| compound | space group | theory | remark | result |
|---|---|---|---|---|
| Mg3MnSe2Te2 | R3m | DFT (PBEsol) | not the ground state; doubtful: the gap is so narrow that the bands may be inverted | hole conductivity effective mass (directional harmonic mean) 0.310 m₀ |
| orthorhombic SrSn₄S₅ | #71 | r2SCAN meta-GGA | doubtful | hole conductivity effective mass (directional harmonic mean) 0.116 m₀ |
| tetragonal Zn₂PBr | #115 | DFT (PBEsol) | doubtful | hole conductivity effective mass (directional harmonic mean) 0.479 m₀ |
| monoclinic Cd₂HgMgSSe₃ | #6 | r2SCAN meta-GGA | - | hole conductivity effective mass (directional harmonic mean) 0.310 m₀; largest normal-mode wavenumber at the simulation cell's Brillouin-zone center 315.6 cm⁻¹; enthalpy of mixing ΔH_mix from the Pm end members Cd₃MgSSe₃ and Hg₃MgSSe₃ 2.993 meV/atom |
| monoclinic Ba₂Al₂O₅ | #12 | AM05 | doubtful | hole conductivity effective mass (directional harmonic mean) 2.823 m₀ |
| Rb2TlInO4 | P2/m | r2SCAN meta-GGA | doubtful | hole conductivity effective mass (directional harmonic mean) 1.255 m₀ |
| LaBrI2 | P21/m | r2SCAN meta-GGA | - | hole conductivity effective mass (directional harmonic mean) 0.756 m₀ |
| monoclinic KNaCu₂TeSe | #12 | r2SCAN+D3(BJ) | - | hole conductivity effective mass (directional harmonic mean) 0.224 m₀; enthalpy of mixing ΔH_mix from the P3̄m1 end members KNaCu₂Te₂ and KNaCu₂Se₂ 10.12 meV/atom |
| InSbGeSe4 | R3m | rVV10 | - | hole conductivity effective mass (directional harmonic mean) 0.389 m₀ |
| tetragonal RbSrAs | #129 | DFT (PBEsol) | - | hole conductivity effective mass (directional harmonic mean) 0.840 m₀; Voigt–Reuss–Hill shear modulus 7.44 GPa; Hill-averaged Young's modulus 19.71 GPa; elastic constant C11 36.57 GPa; elastic constant C12 3.16 GPa |
| rhombohedral K₅AuP₂ | #166 | r2SCAN meta-GGA | doubtful | hole conductivity effective mass (directional harmonic mean) 2.566 m₀ |
| La2YScO6 | R3 | rVV10 | - | hole conductivity effective mass (directional harmonic mean) 1.566 m₀ |
| orthorhombic RbTlGeCl₅Br | #44 | DFT (PBEsol) | doubtful | hole conductivity effective mass (directional harmonic mean) 1.210 m₀ |
| trigonal Be₄CdZn₃S₈ | #156 | DFT (PBEsol) | - | hole conductivity effective mass (directional harmonic mean) 0.736 m₀; Voigt–Reuss–Hill shear modulus 39.95 GPa; Hill-averaged Young's modulus 103.0 GPa; elastic constant C11 129.8 GPa; elastic constant C12 53.84 GPa |
| K2LiSb | R3m | DFT (PBEsol) | - | hole conductivity effective mass (directional harmonic mean) 0.359 m₀; Voigt–Reuss–Hill shear modulus 8.72 GPa; Hill-averaged Young's modulus 21.15 GPa; elastic constant C11 38.04 GPa; elastic constant C12 11.04 GPa; elastic constant C13 5.86 GPa |
| CsRbMg2Bi2 | P4mm | DFT-LDA | - | hole conductivity effective mass (directional harmonic mean) 0.368 m₀ |
| tetragonal PoGa₂Se₄ | #87 | DFT (PBEsol) | - | hole conductivity effective mass (directional harmonic mean) 0.679 m₀; Voigt–Reuss–Hill shear modulus 20.00 GPa; Hill-averaged Young's modulus 45.98 GPa; elastic constant C11 48.91 GPa; elastic constant C12 -5.04 GPa |
| Mg4CdZnSe6 | P2/m | r2SCAN meta-GGA | - | hole conductivity effective mass (directional harmonic mean) 0.948 m₀ |
| Zn5S2SeTe2 | R3m | DFT (PBEsol) | - | hole conductivity effective mass (directional harmonic mean) 0.228 m₀; Voigt–Reuss–Hill shear modulus 27.57 GPa; Hill-averaged Young's modulus 71.88 GPa; elastic constant C11 99.41 GPa; elastic constant C12 43.95 GPa |
| rhombohedral PbMnF₆ | #166 | r2SCAN meta-GGA | doubtful | hole conductivity effective mass (directional harmonic mean) 3.224 m₀ |
| rhombohedral Ba₂SrV₂O₈ | #166 | AM05 | - | hole conductivity effective mass (directional harmonic mean) 2.490 m₀; largest normal-mode wavenumber at the simulation cell's Brillouin-zone center 890.5 cm⁻¹ |
| orthorhombic HgMg₃STe₃ | #38 | r2SCAN meta-GGA | - | hole conductivity effective mass (directional harmonic mean) 0.381 m₀ |
| KMg4Sb3 | P4/mmm | AM05 | - | hole conductivity effective mass (directional harmonic mean) 0.449 m₀; Voigt–Reuss–Hill shear modulus 8.32 GPa; Hill-averaged Young's modulus 22.30 GPa; elastic constant C11 61.09 GPa; elastic constant C12 10.80 GPa |
| rhombohedral Sc₂SiGeTe₆ | #146 | optPBE-vdW | - | hole conductivity effective mass (directional harmonic mean) 0.304 m₀ |
| orthorhombic Cd₄MgSe₂Te₃ | #44 | r2SCAN meta-GGA | - | hole conductivity effective mass (directional harmonic mean) 0.315 m₀ |
| Pb2MnTeO6 | Fm-3m | HSE12 | not the ground state; doubtful | hole conductivity effective mass (directional harmonic mean) 0.818 m₀ |
| Al5As2Sb3 | Imm2 | rev-vdW-DF2 | - | hole conductivity effective mass (directional harmonic mean) 0.302 m₀ |
| orthorhombic Cs₃InP₂ | #72 | DFT (PBEsol) | doubtful | hole conductivity effective mass (directional harmonic mean) 1.422 m₀ |
| trigonal LaLi₂InO₄ | #164 | rev-vdW-DF2 | doubtful | hole conductivity effective mass (directional harmonic mean) 1.807 m₀ |
| monoclinic ZnTa₂O₆ (zinc tantalate) | #12 | MS-B86bl | doubtful | hole conductivity effective mass (directional harmonic mean) 1.843 m₀ |
| orthorhombic Y₄SeS₃Cl₄ | #42 | rVV10 | doubtful | hole conductivity effective mass (directional harmonic mean) 0.638 m₀ |
| Li2HfBr6 | P-31m | DFT-LDA | - | hole conductivity effective mass (directional harmonic mean) 0.703 m₀; Voigt–Reuss–Hill shear modulus 13.42 GPa; Hill-averaged Young's modulus 33.60 GPa; elastic constant C11 53.49 GPa; elastic constant C12 14.73 GPa |